First-principles data

SnCrAsO6 (space group P4_2nm, tetragonal) was studied in HSE06 (remark: the magnetic order is undecided), where its max. atomic moment equals 2.44 μ_B, its saturation magnetization equals 0.00 T and its min(E_non-FM) − E_FM equals -1 meV per magnetic atom.
Al4Au5Ir9Mn8 (space group Cmmm, orthorhombic) was studied in r²SCAN, where its shear modulus G equals 80 GPa and its elastic modulus (E) equals 210 GPa.
Within r²SCAN+D4, Sb8Te (01-12) (space group P-3m1, trigonal) is found to have a workfunction of 4.37 eV.
Within r²SCAN+rVV10, Ca2SrF6 (space group P-3m1, trigonal) is found to have a ρ_calc of 3.67 g/cm^3 and an atomisation energy per atom of 5.57 eV atom⁻¹.
Fe2Co3Al (space group P4/nmm) was studied in r²SCAN, where its compression modulus equals 207 GPa.
Within r²SCAN, Au4Li3 (41-50) (space group R-3, rhombohedral) (slab: large) is found to have an adsorption energy E_ads of H at the r2SCAN level of -0.16 eV, an adsorption energy E_ads of S at the r2SCAN level of -1.24 eV and a r2SCAN adsorption energy of H relative to that of S of 1.07 eV.
LaCoAl (space group Pnma) was studied in r²SCAN, where its ρ_calc equals 6.44 g/cm^3, its decomposition energy ΔE_d (compound minus competing phases) equals 140 meV atom⁻¹ and its atomisation energy per atom equals 4.31 eV atom⁻¹.
Ni3Mg2Si (space group P4_132, cubic) was studied in r²SCAN, where its ΔE_f equals -0.42 eV atom⁻¹.